Simulation summary

We ran TASK on high-pressure clinoenstatite (MgSiO3) (C2/c) (+3.6% shear strain between [001] and [010]) (remark: doubtful) and found that its direction-averaged hole mass m_h (harmonic mean) is 2.905 mₑ.